formula & symmetry & functional & result \\
\hline
Cu(NH3)2Cl2 & Cmcm & r2SCAN+U+rVV10 & N–H nearest-neighbor distance 1.02 Å; Cu–N nearest-neighbor distance 1.97 Å; Cu–Cl nearest-neighbor distance 2.37 Å \\
GdY2PtAu2In3 & Amm2 & DFT-r2SCAN & number of 5p electrons per indium atom in filled states 2.3; occupied In 5p band center relative to the Fermi level -2.66 eV \\
Sc2IrGa & P4/mmm & DFT-r2SCAN & spectral width of the indefinite-permittivity range 0.00 eV; mean imaginary part of the interband dielectric function from 800 to 2500 nm 35 \\
Au3 Pd2 Pt2 & C2/m & DFT-r2SCAN & Im ε_inter at ħω = 0.5 eV 127; Im ε_inter at ħω = 0.75 eV 68; Im ε_inter at ħω = 1 eV 46; Im ε_inter at ħω = 1.25 eV 35; Im ε_inter at ħω = 1.5 eV 26; Im ε_inter at ħω = 2 eV 18 \\